Task: estimate the DD-PBE0 + transition-state theory with r2SCAN prefactors result for V_O in amorphous In-Ga-O (In:Ga = 1:5 at. ratio) (180-atom sample no. 3) (remark: a learned potential made the glass; not checked against measurements; corrected for the glass's own relaxation).
Answer: common logarithm of the defect's effective diffusion coefficient in cm² s⁻¹, 300 °C, E_F = E_C, trapping at charge 0 included -24.2 and common logarithm of the defect's effective diffusion coefficient in cm² s⁻¹, 400 °C, E_F = E_C, trapping at charge 0 included -20.7

Q: What does HISS + transition-state theory with r2SCAN prefactors give for H_i in a melt-quenched a-InGaZnO4 model, dT/dt = -3 K/ps during the quench (168-atom sample no. 6) (remark: a learned potential made the glass; the activation energy is too high, to judge by measurements)?
A: The log₁₀ D_q (cm² s⁻¹), q = +1, at 100 °C is -21.3, the log₁₀ D_q (cm² s⁻¹), q = +1, at 200 °C is -17.1, the log₁₀ D_q (cm² s⁻¹), q = +1, at 300 °C is -14.4 and the log₁₀ D_q (cm² s⁻¹), q = +1, at 400 °C is -12.5.

Q: What does HSE06 (relaxed in HSE06) + transition-state theory with r2SCAN prefactors give for V_O in amorphous In-Zn-O (In:Zn = 1:2 at. ratio) (mean over samples) (remark: a learned potential made the glass; not checked against measurements)?
A: The log₁₀ D_q (cm² s⁻¹), q = +2, at 100 °C is -17.9.

Task: estimate the DD-PBE0 + transition-state theory with r2SCAN prefactors result for interstitial H in amorphous In-Ga-Zn oxide (In:Ga:Zn = 2:1:1) (171-atom sample no. 8) (remark: a learned potential made the glass; the activation energy is too high, to judge by measurements).
Answer: log₁₀ D_q (cm² s⁻¹), q = +1, at 100 °C -22.2, log₁₀ D_q (cm² s⁻¹), q = +1, at 200 °C -18.0 and log₁₀ D_q (cm² s⁻¹), q = +1, at 300 °C -15.2

Task: estimate the DD-PBE0 + transition-state theory with r2SCAN prefactors result for H interstitial in amorphous In-Ga-Zn-O (In:Ga:Zn = 1:1:4) (156-atom sample no. 2) (remark: a learned potential made the glass; the activation energy is too high, to judge by measurements).
Answer: log₁₀ D_q (cm² s⁻¹), q = +1, at 100 °C -17.4 and log₁₀ D_q (cm² s⁻¹), q = +1, at 200 °C -14.0